DFT results

compound & case & method & remark & result \\
\hline
SiH3Cl adsorbed on Si-terminated PtSi(011) (axes b < a < c) precovered with 4.4 PF3 per nm² & surface cell area 1.58 nm² & rev-vdW-DF2 & this method missed its lab check on clean surfaces; the layer rearranges into a lower form than its reference; the search may have missed a lower arrangement of the layer & adsorption energy ΔE$_{ads}$ (exothermic negative) -0.30 eV; change in adsorbate binding energy from the clean surface (positive = weakened, negative = strengthened) 0.02 eV \\
Co(CO)$_{3}$(NO)_ad on the CoSi(100) facet terminated by both Co and Si and already bearing CO at a surface density of 3.4 nm⁻² & surface cell area 1.17 nm² & r2SCAN+rVV10//rev-vdW-DF2 & the same calculation in rev-vdW-DF2 missed its lab check on clean surfaces; an adsorbed state may be short-lived; it may split as it lands; the slab's lower magnetic state isn't used & adsorption energy ΔE$_{ads}$ (exothermic negative) -2.44 eV \\
HCOOH adsorbed on Ir(211) precovered with 1.6 (MeCp) per nm² & 1.82 nm² cell & optB88-vdW//rev-vdW-DF2 & the same calculation in rev-vdW-DF2 missed its lab check on clean surfaces & adsorption energy ΔE$_{ads}$ (exothermic negative) -1.11 eV \\
SiH3(NMe2) adsorbed on α-cristobalite SiO2(101) with 4.9 Cl per nm² & coverage 0.61 per nm², intact & rev-vdW-DF2//r2SCAN+rVV10 & not checked against measurements & adsorbate binding energy E$_{b}$ (more negative = stronger binding) -0.32 eV \\
PH$_{3}$ adsorbed on the Al-terminated NiAl(100) surface & - & r2SCAN+rVV10//rev-vdW-DF2 & the same calculation in rev-vdW-DF2 missed its lab check & adsorption energy ΔE$_{ads}$ (exothermic negative) -0.96 eV \\
CHCCHCO/RuAl(110) with mixed Al/Ru termination & - & optB88-vdW//rev-vdW-DF2 & the same calculation in rev-vdW-DF2 missed its lab check & adsorption energy ΔE$_{ads}$ (exothermic negative) -4.10 eV; E$_{form}$ (ref. CH$_{4}$(g), H$_{2}$O(g), H$_{2}$(g)) 4.33 eV \\
RuCp2 adsorbed on bare Ru(0001) & molecular adsorption, coverage 0.99 nm⁻² & RPA@PBEsol//r2SCAN+rVV10 & not checked against measurements; partly dissociated, with a bond stretched by over 18% & adsorbate binding energy E$_{b}$ (more negative = stronger binding) -2.21 eV \\
CH4 adsorbed on bare Au(111) & coverage 0.86 per nm², intact & vdW-DF2 & the same calculation in r2SCAN+rVV10 missed its lab check; the real surface's reconstruction is left out & adsorbate binding energy E$_{b}$ (more negative = stronger binding) -0.14 eV \\
C2H2 adsorbed on Al/Co-terminated CoAl(110) precovered with 4.4 AlCl per nm² & 0.91 nm² cell & r2SCAN+rVV10//rev-vdW-DF2 & the same calculation in rev-vdW-DF2 missed its lab check on clean surfaces; the slab's lower magnetic state isn't used & adsorption energy ΔE$_{ads}$ (exothermic negative) -3.54 eV; change in adsorbate binding energy from the clean surface (positive = weakened, negative = strengthened) -0.06 eV \\
Si$_{2}$H$_{6}$ on Br-precovered Mo(321) (6.3 Br/nm²) & surface cell area 1.11 nm² & rev-vdW-DF2 & this method missed its lab check on clean surfaces; an adsorbed state may be short-lived; it may split as it lands & adsorption energy ΔE$_{ads}$ (exothermic negative) -1.18 eV; change in adsorbate binding energy from the clean surface (positive = weakened, negative = strengthened) 1.58 eV \\
EtSH adsorbed on chlorinated α-Al2O3(0001), with 5.1 terminal Cl and 5.1 bridging OH per nm² & molecular adsorption, coverage 0.73 nm⁻² & rev-vdW-DF2//r2SCAN+rVV10 & not checked against measurements & adsorbate binding energy E$_{b}$ (more negative = stronger binding) -0.57 eV \\
H2O2 adsorbed on Si(111), with one Cl on each top Si atom & coverage 0.87 per nm², intact & HSE06-D3//r2SCAN+rVV10 & not checked against measurements; at best metastable, as a reacted form is lower in r2SCAN+rVV10 & adsorbate binding energy E$_{b}$ (more negative = stronger binding) -0.16 eV \\
SiHCl$_{3}$ adsorbed on the F-precovered Si-terminated C54-TiSi$_{2}$(111) surface (13.2 F/nm²) & surface cell area 1.36 nm² & RPBE//rev-vdW-DF2 & the same calculation in rev-vdW-DF2 missed its lab check on clean surfaces; the surface itself rearranges; the layer rearranges into a lower form than its reference; the search may have missed a lower arrangement of the layer; may include a further rebuilding of the surface; the layer is metastable & adsorption energy ΔE$_{ads}$ (exothermic negative) 0.24 eV \\
SiHCl3 adsorbed on hydroxylated wurtzite ZnO(0001), with 5.6 bridging OH per nm² & coverage 0.92 per nm², intact & r2SCAN+rVV10 & not checked against measurements; the slab has an unscreened polarization field; at best metastable, as a reacted form is lower in r2SCAN+rVV10; a bond of the surface opens & adsorbate binding energy E$_{b}$ (more negative = stronger binding) -1.79 eV \\
Ni(Me-amd)2 adsorbed on Ni/Si-terminated NiSi(111) precovered with 2.6 N(CH3)2 per nm² & 1.54 nm² cell, Me-amd: N,N'-dimethylacetamidinate & RPBE//rev-vdW-DF2 & the same calculation in rev-vdW-DF2 missed its lab check on clean surfaces; the surface itself rearranges; a bond is so stretched that an adsorbate may be little more than its pieces; the layer rearranges into a higher form than its reference, and a lower one may exist & adsorption energy ΔE$_{ads}$ (exothermic negative) 0.83 eV; change in adsorbate binding energy from the clean surface (positive = weakened, negative = strengthened) 3.18 eV \\
ZnEt2 adsorbed on Cu(100), with half a layer of Cl in fourfold hollows (c(2×2)) & molecular adsorption, coverage 0.99 nm⁻² & rev-vdW-DF2 & not checked against measurements & adsorbate binding energy E$_{b}$ (more negative = stronger binding) -0.46 eV \\
H2 adsorbed on hydroxylated bixbyite Y2O3(111), with 3.1 bridging OH per nm² & coverage 0.52 per nm², intact & r2SCAN+rVV10 & not checked against measurements & adsorbate binding energy E$_{b}$ (more negative = stronger binding) -0.14 eV \\
RuCl2(CO)3 adsorbed on Ru/Si-terminated CsCl-type RuSi(110) precovered with 16.5 Ru per nm² & surface cell area 0.97 nm² & optB88-vdW//rev-vdW-DF2 & the same calculation in rev-vdW-DF2 missed its lab check on clean surfaces; the program warned about an electronic state; an adsorbed state may be short-lived; it may split as it lands & adsorption energy ΔE$_{ads}$ (exothermic negative) -5.83 eV; change in adsorbate binding energy from the clean surface (positive = weakened, negative = strengthened) -2.74 eV \\
HNMe2 adsorbed on bare β-Si3N4(10-10) & molecular adsorption, coverage 0.76 nm⁻² & HSE06-D3//r2SCAN+rVV10 & not checked against measurements; a bond of the surface opens & adsorbate binding energy E$_{b}$ (more negative = stronger binding) -2.86 eV \\
cyclo[C(CH3)CH2CH2CH2CH] adsorbed on Al-terminated D023-ZrAl3(110) & - & r2SCAN+rVV10//rev-vdW-DF2 & the same calculation in rev-vdW-DF2 missed its lab check & adsorption energy ΔE$_{ads}$ (exothermic negative) -0.85 eV; formation energy (reference species: CH$_{4}$(g), H$_{2}$(g)) 5.09 eV \\
B$_{2}$H$_{6}$ on chlorinated m-HfO$_{2}$(-111) with 2.3 on-top and 6.9 bridge-bonded Cl per nm² & molecular adsorption, coverage 0.76 nm⁻² & rev-vdW-DF2//r2SCAN+rVV10 & not checked against measurements & adsorbate binding energy E$_{b}$ (more negative = stronger binding) -0.23 eV \\
Ni(CH2CHCH2)2 adsorbed on Si-terminated NiSi2(111) precovered with 5.2 CH3 per nm² & 1.15 nm² cell & RPBE//rev-vdW-DF2 & the same calculation in rev-vdW-DF2 missed its lab check on clean surfaces & adsorption energy ΔE$_{ads}$ (exothermic negative) 0.48 eV; change in adsorbate binding energy from the clean surface (positive = weakened, negative = strengthened) 2.00 eV \\
SiH$_{4}$ adsorbed on the Si-terminated (10-12) face of TaSi$_{2}$ after preadsorption of 7.9 CH$_{3}$ species per nm² & surface cell area 1.53 nm² & r2SCAN+rVV10//rev-vdW-DF2 & the same calculation in rev-vdW-DF2 missed its lab check on clean surfaces; the surface itself rearranges; the layer rearranges into a higher form than its reference, and a lower one may exist; it may split as it lands; the layer has a lower arrangement that the search missed & adsorption energy ΔE$_{ads}$ (exothermic negative) -1.08 eV \\
adsorbed SiHCl$_{3}$ on rutile TiO$_{2}$(110) after chlorination to 2.6 terminal plus 2.6 bridging Cl per nm² & molecular adsorption, coverage 0.87 nm⁻² & rev-vdW-DF2//r2SCAN+rVV10 & not checked against measurements; depends on the slab's thickness & adsorbate binding energy E$_{b}$ (more negative = stronger binding) -0.53 eV \\
atomic I adsorbed on Ni-terminated δ-Ni2Si(100) (axes b < a < c) precovered with 5.7 CO per nm² & 1.05 nm² cell & RPBE//rev-vdW-DF2 & the same calculation in rev-vdW-DF2 missed its lab check on clean surfaces; the layer rearranges into a higher form than its reference, and a lower one may exist & adsorption energy ΔE$_{ads}$ (exothermic negative) -1.83 eV; change in adsorbate binding energy from the clean surface (positive = weakened, negative = strengthened) 0.71 eV \\
atomic I adsorbed on Si-terminated tetragonal MoSi2(112) precovered with 14.5 F per nm² & 1.24 nm² cell & RPBE//rev-vdW-DF2 & the same calculation in rev-vdW-DF2 missed its lab check on clean surfaces; the surface itself rearranges; the layer rearranges into a higher form than its reference, and a lower one may exist; the layer has a lower arrangement that the search missed; may include a further rebuilding of the surface & adsorption energy ΔE$_{ads}$ (exothermic negative) -0.99 eV; change in adsorbate binding energy from the clean surface (positive = weakened, negative = strengthened) 1.33 eV \\
MoI$_{4}$ adsorbed on silicon-terminated Mo$_{3}$Si(110) after deposition of 8.9 at./nm² of silicon & surface cell area 1.35 nm² & RPBE//rev-vdW-DF2 & the same calculation in rev-vdW-DF2 missed its lab check on clean surfaces & adsorption energy ΔE$_{ads}$ (exothermic negative) -0.81 eV \\
Al(C2H5)3 adsorbed on Al-terminated θ-CuAl2(001) precovered with 1.1 iPr-amd per nm² & 1.83 nm² cell, iPr-amd: N,N'-diisopropylacetamidinate & optB88-vdW//rev-vdW-DF2 & the same calculation in rev-vdW-DF2 missed its lab check on clean surfaces; the surface itself rearranges; the layer rearranges into a higher form than its reference, and a lower one may exist & adsorption energy ΔE$_{ads}$ (exothermic negative) -1.35 eV \\
SiH3Cl adsorbed on Si-terminated MnP-type RhSi(011) (axes b < a < c) precovered with 15.2 F per nm² & 1.58 nm² cell & RPBE//rev-vdW-DF2 & the same calculation in rev-vdW-DF2 missed its lab check on clean surfaces; the surface itself rearranges; the layer rearranges into a lower form than its reference; an adsorbed state may be short-lived; the layer has a lower arrangement that the search missed; may include a further rebuilding of the surface; the layer is metastable & adsorption energy ΔE$_{ads}$ (exothermic negative) 0.12 eV \\
Hf(NMe2)4 adsorbed on bare Ge(111), with adatoms and rest atoms (2×2) & coverage 0.60 per nm², intact & r2SCAN+rVV10 & this method missed its lab check & adsorbate binding energy E$_{b}$ (more negative = stronger binding) -1.39 eV \\
adsorbed Si$_{2}$H$_{6}$ on the Si-terminated CoSi$_{2}$(111) slab with a preadsorbed acac coverage of 3.4 nm⁻² & 1.49 nm² cell, acac: acetylacetonate & optB88-vdW//rev-vdW-DF2 & the same calculation in rev-vdW-DF2 missed its lab check on clean surfaces; the layer has a lower arrangement that the search missed & adsorption energy ΔE$_{ads}$ (exothermic negative) -0.39 eV \\
Sc(Me-amd)Cp2 adsorbed on Al/Sc-terminated Al3Sc(111) precovered with 6.9 CH3 per nm² & 2.03 nm² cell, Me-amd: N,N'-dimethylacetamidinate & r2SCAN+rVV10//rev-vdW-DF2 & the same calculation in rev-vdW-DF2 missed its lab check on clean surfaces & adsorption energy ΔE$_{ads}$ (exothermic negative) -0.72 eV \\